Computed values

With LC-ωPBE-D3(BJ)/SMD//B3LYP-D4, we obtain for water attack on cluster-modeled GeS2 (GeH2(OH)-SGeH3) with Ge-S bond rupture in aqueous solution (neat H₂O, associative path, 3 added explicit H₂O) (remark: this method missed its lab check; in ωB97M-V/SMD it lies below a neighboring minimum, so is no barrier from that side) a Gibbs free energy of the first transition state (Ge-O bond formation and 2 H transfers) relative to the separated reactants at 25 °C of 87.5 kJ/mol.
With PBE0-D3(BJ)/SMD//B3LYP-D4, we obtain for the aqueous cleavage of the Ge-Ge bond of GeH2-Ge on an edge of a ten-atom cage cut from germanium and capped with H, as on a (100) face (a cluster model of germanium) by F⁻ (3 further explicit waters, etchant at 1 mol/L, direct path with no adduct) (remark: this method missed its lab check; no saddle was found, so a constrained structure stands in for it) a Gibbs free energy of the first transition state (Ge-F bond formation and Ge-Ge bond cleavage) relative to the separated reactants at 25 °C of 144.8 kJ/mol and a relative free energy of TS2 at 25 °C (Ge-O bond formation, separated reactants taken as zero) of 144.0 kJ/mol.
Calculations on the attack of OH⁻(aq) that breaks the Ge–O bond of GeF3-OSi(OH)3 (a cluster representing germanium silicate) (associative pathway, 3 additional explicit waters, etchant concentration 1 mol/L) with ωB97M-V/SMD//B3LYP-D4 (remark: this method missed its lab check; no saddle was found, so a constrained structure stands in for it) yield a G_rel of the 1st TS (forming Ge–O bond, 25 °C, zero at separated reactants) of -20.4 kJ/mol.
Calculations on aqueous-phase Si–N bond breaking by HF in silicon nitride modeled by the SiF3-N(SiH3)2 cluster (associative pathway, 4 additional explicit waters, etchant concentration 1 mol/L) with PBE0-D3(BJ)/SMD//B3LYP-D4 (remark: this method missed its lab check; in ωB97M-V/SMD it lies below a neighboring minimum, so is no barrier from that side) yield a ΔG_TS1 referenced to the separate reactants (Si–F bond making and H transfer, T = 25 °C) of 36.0 kJ/mol.
With ωB97M-V/SMD//B3LYP-D4, we obtain for the aqueous cleavage of the Si-O bond of SiF2-O in the ring SiF2O(SiH2O) (a cluster model of strained SiO2) by water (helped by H3PO4) (3 further explicit waters, etchant at 1 mol/L, associative path) (remark: this method missed its lab check; no saddle was found, so a constrained structure stands in for it; in ωB97M-V/SMD it lies below a neighboring minimum, so is no barrier from that side) a G_rel of the 1st TS (forming Si–O bond, 25 °C, zero at separated reactants) of 26.8 kJ/mol.
Calculations on the aqueous cleavage of the Ge-Ge bond of GeH-Ge at a corner of a ten-atom cage cut from germanium and capped with H, as on a (111) face (a cluster model of germanium) by water (3 additional explicit water molecules, pure water, direct pathway without an adduct) with ωB97M-V/C-PCM//B3LYP-D4 (remark: this method missed its lab check; no saddle was found, so a constrained structure stands in for it) yield a Gibbs free energy of the first transition state (Ge-O bond formation and Ge-Ge bond cleavage) relative to the separated reactants at 25 °C of 179.5 kJ/mol.
With ωB97M-V/C-PCM//B3LYP-D4, we obtain for the Si-N cleavage reaction in silicon nitride wet etching by aqueous NH2O⁻ (model cluster Si(NHSiH3)3-NH2) (associative pathway, 3 additional explicit waters, etchant concentration 1 mol/L) (remark: this method missed its lab check) a ΔG_TS1 referenced to the separate reactants (Si–O bond making and H transfer, T = 25 °C) of 61.8 kJ/mol, a free energy of intermediate 1 (adduct) at 25 °C with respect to the separated reactants of 25.9 kJ/mol, a G(TS2) − G(separated reactants) for H transfer at 25 °C of 42.8 kJ/mol and a Gibbs energy ΔG of the 2nd intermediate (addition complex) relative to the infinitely separated reactants at 25 °C of 6.6 kJ/mol.
Calculations on Si–O bond cleavage in SiH2(OSiH3)–OSiH3 (hydrogen silsesquioxane cluster model) by F⁻ in aqueous solution (associative pathway, 3 additional explicit waters, etchant concentration 1 mol/L) with LC-ωPBE-D3(BJ)/SMD//B3LYP-D4 (remark: this method missed its lab check; no saddle was found, so a constrained structure stands in for it) yield a G_rel of the 1st TS (forming Si–F bond, 25 °C, zero at separated reactants) of 53.5 kJ/mol and a relative free energy of TS2 at 25 °C (Si-O cleavage, separated reactants taken as zero) of 74.5 kJ/mol.
With r2SCAN-D4/SMD//B3LYP-D4, we obtain for the aqueous oxidation of the Si-C bond in Si(OH)F2-CH2SiH3, a cluster model of SiC or SiCO, by H2SO5 (+3 explicit H2O, [preassociated etchant] = 1 M, stepwise oxidation) (remark: this method missed its lab check; in ωB97M-V/SMD it lies below a neighboring minimum, so is no barrier from that side) a ΔG_TS1 referenced to the separate reactants (Si–O bond making and H transfer, T = 25 °C) of 57.6 kJ/mol.
With LC-ωPBE-D3(BJ)/SMD//B3LYP-D4, we obtain for the aqueous cleavage of the Si-Si bond of SiH-Si at a corner of a ten-atom cage cut from silicon and capped with H, as on a (111) face (a cluster model of silicon) by F⁻ with NH4⁺ (3 further explicit waters, etchant at 1 mol/L, its parts already together, direct path with no adduct) (remark: this method missed its lab check; no saddle was found, so a constrained structure stands in for it) a Gibbs free energy of the first transition state (Si-F bond formation and Si-Si bond cleavage) relative to the separated reactants at 25 °C of 138.1 kJ/mol.
With LC-ωPBE-D3(BJ)/SMD//B3LYP-D4, we obtain for the aqueous cleavage of the Si-Ge bond of Si(OH)-Ge at a corner of a ten-atom cage cut from silicon and capped with H, as on a (111) face, with Si elsewhere (a cluster model of SiGe) by water (3 additional explicit water molecules, pure water, direct pathway without an adduct) (remark: this method missed its lab check; in ωB97M-V/SMD it lies below a neighboring minimum, so is no barrier from that side) a ΔG‡(TS1) from separated reactants for Si–O formation, Si–Ge cleavage and H transfer at 25 °C of 72.5 kJ/mol.
With ωB97M-V/SMD//B3LYP-D4, we obtain for NH3-facilitated water attack on cluster-modeled SiGe (Ge(SiH3)2(OH)-SiH3) with Ge-Si bond rupture in an aqueous medium (associative pathway, 3 additional explicit waters, etchant concentration 1 mol/L) (remark: this method missed its lab check; in ωB97M-V/SMD it lies below a neighboring minimum, so is no barrier from that side) a ΔG_TS1 referenced to the separate reactants (Ge–O bond making and H transfer, T = 25 °C) of 44.0 kJ/mol.
Calculations on the aqueous cleavage of the Si-Si bond of SiF2-Si on an edge of a ten-atom cage cut from silicon and capped with H, as on a (100) face (a cluster model of silicon) by acid hydrolysis with H3O⁺ (associative pathway, 3 additional explicit waters, etchant concentration 1 mol/L) with LC-ωPBE-D3(BJ)/SMD//B3LYP-D4 (remark: this method missed its lab check; no saddle was found, so a constrained structure stands in for it; probably too high, as the hydronium must stay beside the bond) yield a G_rel of the 1st TS (forming Si–O bond, 25 °C, zero at separated reactants) of 71.6 kJ/mol and a Gibbs free energy of the Si–Si-cleavage TS3 relative to the free reactants at 25 °C of 154.8 kJ/mol.
With r2SCAN-D4/SMD//B3LYP-D4, we obtain for the aqueous cleavage of the Sn-O bond of Sn(OH)3-OGa(OH)2(H2O) (a cluster model of an oxide of In, Ga, Zn or Sn, such as IGZO or ITO) by H2O2 (keeping its O-O bond) (extra explicit waters: 3, etchant: 1 M, path: new group binds to the metal first) (remark: this method missed its lab check; includes the metal's uptake of water; the metal may hold too few waters; forms with a further bridge, which can be much lower, were left out) a G_rel of the 1st TS (forming Sn–O bond, 25 °C, zero at separated reactants) of -51.1 kJ/mol, a relative Gibbs energy of intermediate 1 (bond intact, new group other than H2O on the metal center, 25 °C, separated reactants = 0) of -80.7 kJ/mol and a G(TS2) − G(separated reactants) for H transfer at 25 °C of -76.3 kJ/mol.
With LC-ωPBE-D3(BJ)/SMD//B3LYP-D4, we obtain for the Si-O bond cleavage of cluster Si(C6H5)(OH)2-OSiH3 (modelling a low-k film or a silane monolayer) by aqueous H3PO4 (associative pathway, 3 additional explicit waters, etchant concentration 1 mol/L) (remark: this method missed its lab check; in ωB97M-V/SMD it lies below a neighboring minimum, so is no barrier from that side) a G_rel of the 1st TS (forming Si–O bond, 25 °C, zero at separated reactants) of 54.8 kJ/mol.
With ωB97M-V/SMD//B3LYP-D4, we obtain for Si-H scission by NH2O⁻ (aq., SiH(GeH3)2-H cluster for SiGe) (associative pathway, 3 additional explicit waters, etchant concentration 1 mol/L) (remark: this method missed its lab check; no saddle was found, so a constrained structure stands in for it) a G_rel of the 1st TS (forming Si–O bond, 25 °C, zero at separated reactants) of 27.7 kJ/mol.